DFT results

formula	symmetry	case	theory	remark	result
triclinic Bi3Sb3S2Te7	P1	-	HSE06+D3	-	mean atomic volume 32.4 Å^3/atom
hexagonal molybdenum ditelluride	P63mc	nanosheet, number of layers: 1	r2SCAN+rVV10	-	average nearest-neighbor distance 2.719 angstrom; vertical height h between the lowest and highest atoms 3.588 angstrom; unit-cell parameter a 3.539 angstrom
tetragonal MnPt	P4/mmm	tantalum replacing manganese, 1/16 substitution	r2SCAN	doubtful: the run may have ended in a false, metastable or unconverged electronic or spin state	density of states N(E) averaged over approximately E_F ± 0.4 eV 0.347 states/eV per atom
rhombohedral Al5PSb4	R3m	(11-20) surface plane, 8.5 Å thick film	HSE06	-	surface energy σ 0.58 J m⁻²
orthorhombic Ga3InP4	Amm2	nitrogen replacing phosphorus (next to 4 Ga), 1/16 substitution	HSE06	doubtful: it includes the strain energy of another functional's geometry	substitution energy 1.89 eV
rhombohedral Pd4Lu3	R-3	-	r2SCAN	-	unit-cell parameter a 12.87 angstrom; c-axis length 5.649 angstrom
In3Te	R-3m	(11-20) surface, 6.2 Å film	HSE03+SOC	doubtful	density of states N(E) averaged over approximately E_F ± 0.2 eV 0.239 states/eV per atom
tetragonal BSi2As	I-42d	(1 1 0) surface plane, 7.2 Å thick film	PBEsol	-	calculated electronic band gap 0.00 eV
orthorhombic Tl2CaO4	Cmcm	magnesium replacing calcium, 1/6 substitution	r2SCAN+SOC	doubtful: it includes the strain energy of another functional's geometry	substitution energy 1.87 eV
tetragonal Pt4Rh4Mo	I4/mmm	-	r2SCAN	-	mean atomic volume 14.5 Å^3/atom
monoclinic CuMgCa	P21/c	indium replacing magnesium, 1/8 substitution	r2SCAN	-	substitution energy -0.80 eV
tetragonal Hg2CdS3	I-4m2	(1 0 0) surface plane, 4.1 Å thick film	HISS+SOC	-	calculated electronic band gap 2.68 eV
ZrSn3S7Se	Pm	-	rVV10	-	mean atomic volume 24.0 Å^3/atom
Pt2Sc3	-	(10-10)-oriented film, around 12 angstroms thick, outermost platinum swapped out for silver	vdW-DF3-opt2	-	work function Φ 4.01 eV
tetragonal CoVSrP2	I-4m2	-	r2SCAN	-	density of states N(E) averaged over approximately E_F ± 0.2 eV 0.610 states/eV per atom; spin polarisation near the Fermi level -20.98 %; max. atomic spin moment m_s 1.245 μ_B
CaZn2GaAl	Imm2	(100) surface, 6.1 Å film	r2SCAN	-	work function Φ 3.77 eV
monoclinic Ga3In5Te4Se4	Pm	bromine replacing tellurium (site 4 of 4), 1/8 substitution	TASK	doubtful: the moment doesn't fit the electron count, so bands are partly filled on this k-mesh	net spin magnetisation per cell 0.778 μ_B; max. atomic spin moment m_s 0.121 μ_B
orthorhombic Y3CTe	Cmcm	(1 1 0) surface plane, 14.6 Å thick film	r2SCAN	-	average nearest-neighbor distance 2.562 angstrom; vertical distance between the film's topmost and bottommost nuclei 13.56 angstrom; shortest interatomic distance 2.240 angstrom
tetragonal AlCu3Ca2Ge4	P-4m2	-	PBEsol+D3(BJ)	-	density of states N(E) averaged over approximately E_F ± 0.4 eV 0.262 states/eV per atom
tetragonal Ag3Ti2	P4/nmm	(1 0 0) surface plane, 5.0 Å thick film	r2SCAN	doubtful	surface energy σ 1.55 J m⁻²
tetragonal RuBaP	P4/nmm	-	vdW-DF2	-	bulk modulus K 36 GPa
TiNiAl5	R3m	-	r2SCAN	-	unit-cell parameter a 2.847 angstrom; c-axis length 45.21 angstrom
trigonal ScNa3Br6	P-31c	(0001) surface plane, 12.9 Å thick film	HSE12	-	calculated smallest valence-to-conduction band gap at the same k-point 5.431 eV
FePd5	Cmmm	(010) surface, 5.7 Å film	HSE06	-	calculated electronic band gap 0.00 eV